First-principles data

compound; symmetry; case; measured; method; remark; result
CsCl-type CsBr(110) surface; -; 12.0 Å thick; -; PBEsol; -; "average nearest-neighbor distance 3.631 Å; separation of the film's two opposite outermost atomic planes 8.946 Å; shortest nearest-neighbor distance 3.620 Å"
rhombohedral ordered GaP0.6As0.4(11-20) surface; R3m, rhombohedral; 4.0 Å thick; -; PET-OMAD-S+D3(BJ) (machine-learned potential); -; E_surf 0.91 J/m²
monoclinic Ag2CuSn(100) surface; P2_1/m, monoclinic; 14.6 Å thick; -; PBE; -; D(E) averaged from about 0.2 eV below to about 0.2 eV above E_F 0.284 states/eV per atom
Cr3Te2Se; P-6m2; (11-20) surface, 3.8 Å film; -; PBEsol; -; "D(E) averaged from about 0.2 eV below to about 0.2 eV above E_F 0.499 states/eV per atom; DOS spin polarization near E_F 49.54 %; maximum site-projected spin moment 3.771 μB"
PdSe2; Pa-3; (010) surface, 6.3 Å film; -; PBEsol; -; D(E) averaged from about 0.2 eV below to about 0.2 eV above E_F 0.262 states/eV per atom
WMoSe3Te; P3m1; neutral Li interstitial, 24-atom cell; -; rev-vdW-DF2; -; "calculated largest eigenvalue gap in the neighborhood of the Fermi level 0.555 eV; calculated E_gap (HOMO-LUMO) 0.000 eV"
Janus PtSSe; P3m1; sheet, 1 layer; -; PBE+D3(BJ); doubtful; electron affinity (EA) 4.10 eV
AuAg9In2; P4/mmm; neutral In-on-Ag antisite (site 2 of 4), 24-atom cell, from the pure elements; -; r2SCAN+D3(BJ); doubtful: it includes the strain energy of another functional's geometry; defect formation enthalpy ΔH_f 0.15 eV
D019 YAl3; P6_3/mmc, hexagonal; neutral vacancy on the aluminum sublattice, 24-atom cell, Al-rich growth conditions; -; PBEsol; -; defect formation enthalpy ΔH_f 1.71 eV
orthorhombic ordered Hf0.5Ti0.5SiO4; Immm, orthorhombic; -; -; PBE; -; heat of formation -2.79 eV/atom
rhombohedral Ga2LuAlO6; R3, rhombohedral; -; -; PBEsol; -; bulk elastic modulus 197 GPa
orthorhombic TiTaSi4(010) surface; Amm2, orthorhombic; 7.1 Å thick; -; PBEsol; -; "average nearest-neighbor distance 2.467 Å; separation of the film's two opposite outermost atomic planes 5.811 Å; shortest nearest-neighbor distance 2.367 Å"
Cu; Fm-3m; (001) surface, 5.5 Å film; Cu (Fm-3m): mean surface energy = 1.67 J/m² (near melting point); PBEsol; doubtful: it includes the strain energy of another functional's geometry; E_surf 1.82 J/m²
trigonal ordered Cd0.5Zn0.5O; P3m1, trigonal; nitrogen-on-oxygen substitution (next to 3 Cd and 1 Zn), doped with 25% nitrogen, biaxially strained by -2.4% in the ordered crystal's own (0001) plane; -; PBE; doubtful: the moment doesn't fit the electron count, so bands are partly filled on this k-mesh; "total magnetic moment per cell 0.802 μB; maximum site-projected spin moment 0.483 μB"
monoclinic ordered Zr0.25Ti0.75Si; Pm, monoclinic; niobium-on-titanium substitution (site 2 of 3), 1-in-12 replacement; -; PBE; -; D(E) averaged from about 0.4 eV below to about 0.4 eV above E_F 0.409 states/eV per atom
cubic ordered GaSb0.25As0.75; P-43m, cubic; -; -; SevenNet-0 (machine-learned potential); -; "max. Γ phonon freq. (computed cell) 203.3 1/cm; ΔH_mix relative to GaSb (F-43m) and GaAs (F-43m) 13.59 meV atom⁻¹"
orthorhombic Co4Pt3Pd; Cmmm, orthorhombic; -; -; MACE-MPA-0 (machine-learned potential); -; "G_H 104.3 GPa; Young's modulus E in the Hill approximation 269.5 GPa; isotropic Poisson ratio (VRH) 0.292"
trigonal Mg4TiSiO8; P3m1, trigonal; fluorine-on-oxygen substitution (site 1 of 4), 6.25% F-doped; -; PBEsol; -; "calculated largest eigenvalue gap in the neighborhood of the Fermi level 4.316 eV; calculated E_gap (HOMO-LUMO) 0.000 eV"
monoclinic ordered Ta0.5Nb0.5Al3(010) surface; C2/m, monoclinic; 9.6 Å thick; -; PBE; -; D(E) averaged from about 0.2 eV below to about 0.2 eV above E_F 0.436 states/eV per atom
hexagonal AlVC2; P6_3mc, hexagonal; -; -; PBEsol; -; bulk elastic modulus 166 GPa
monoclinic ordered Sb2Se0.5Te2.5(010) surface; C2/m, monoclinic; 4.2 Å thick; -; PBE; doubtful: it includes the strain energy of another functional's geometry; E_surf 0.24 J/m²
CuPt-ordered In0.5Ga0.5P(11-20) surface; -; 8.0 Å thick; -; AM05; -; electron affinity (EA) 3.94 eV
monoclinic LaYO3(010) surface; P2_1/m, monoclinic; 5.7 Å thick; -; LDA; doubtful: it includes the strain energy of another functional's geometry; E_surf 1.48 J/m²
CsCl-type HfCo(110) surface; -; 11.2 Å thick; -; PBE; -; "average nearest-neighbor distance 2.643 Å; separation of the film's two opposite outermost atomic planes 8.982 Å; shortest nearest-neighbor distance 2.524 Å"